[DFT-r2SCAN] Rb2AuCuSe2 (space group C2/m): average electron effective mass = 0.37 m₀
[DFT-HSE06] Hf2PtS3Se3 (space group P3m1): computed bandgap energy = 0.99 eV
[DFT-r2SCAN] TiNb3 (space group Fm-3m): volume per atom = 17.7 Å³/atom
[r²SCAN+D3(BJ)-ATM] In3AlNAs3 (space group Cm): volume per atom = 23.0 Å³/atom
[PET-OMAD-S (machine-learned potential)] NaRbTeSe (space group P3m1): enthalpy of formation = -0.72 eV per atom
[optB88-vdW] Zn4OTe3 (space group P-43m), +1.5% isotropic strain within the (001) plane (remark: doubtful): DOS near E_F (about ±0.2 eV) = 0.255 states/eV per atom
[DFT-r2SCAN] K3RbSr4Bi4 (space group I4mm): volume per atom = 46.6 Å³/atom
[MACE-MPA-0 (machine-learned potential)] SnWO5 (space group Amm2), at the lattice parameters of IrWO5: min. optical phonon freq. at Γ (imag. as negative) = 16.88 1/cm
[DFT-PBEsol] La3Al (space group I4/mmm): DOS near E_F (about ±0.2 eV) = 1.237 states/eV per atom, average Fermi velocity = 3.874 10⁵ m/s, unscreened plasma energy averaged over polarisation directions = 4.541 eV, ab-plane unscreened plasma frequency = 4.710 eV, direction-averaged resistivity scaling figure of merit (ρ_0λ) = 10.85 10⁻¹⁶ Ω m², resistivity–mean free path product in the basal plane = 10.07 10⁻¹⁶ Ω m²
[PBEsol+DMFT] epsilon-Ti2N (space group P42/mnm): largest paramagnetic-state d-shell local moment at long times = 0.083 Bohr magnetons, max. instantaneous d moment = 1.562 Bohr magnetons, mass enhancement factor = 1.183
[DFT-HSE06] zinc monoxide (space group P3m1), -1.2% isotropic strain within the (0001) plane: computed minimum direct band gap = 2.428 eV, strain energy = 2.756 meV atom⁻¹, average of the two in-plane principal stresses (tension taken as positive) = -3.097 GPa [measured: unstrained ZnO (P63mc): band gap 3.2 eV (bulk)]
[PET-OMat-S (machine-learned potential)] A-type gadolinium sesquioxide, (10-10) biaxial strain, ε_∥ = -3.6%, ε_⊥ = 0: min. optical phonon freq. at Γ (imag. as negative) = 107.8 1/cm